Q: What does HSE06 give for MnHfO₃ [R3̄] (on the lattice of MnPtO3)?
A: The net moment is 0.0 μB per atom.